Calculated properties

Al₃Ga₄N₇ (R3m, #160) by r2SCAN → hole mass (harmonic mean over directions) 0.764 m_e
CoPd₂Zr (P4/mmm, #123) by PBEsol → density of states within about 0.2 eV of the Fermi level 0.715 states/eV per atom, mean Fermi velocity 2.490 10⁵ m/s, spin polarisation near the Fermi level -82.20 %, shear modulus (Hill average) 98.41 GPa, Young's modulus (Hill average) 252.7 GPa, elastic constant C11 286.7 GPa
InCoPd₂ (P4/mmm, #123) by MACE-MPA-0 (machine-learned potential) (remark: without LO-TO splitting) → highest zone-center phonon 187 cm⁻¹
CrPt5 (P4/mmm) by r2SCAN → magnetic moment 0.4 μB per atom